First-principles data

[r²SCAN] VPd3 (Pm-3m), under biaxial strain of -1% in the (001) plane: magnetic moment = 0.35 μ_B/atom
[r²SCAN] Fe5Pt2PdNi2 (P4/mmm), under biaxial strain of +2.4% in the (100) plane: magnetic moment = 1.75 μ_B/atom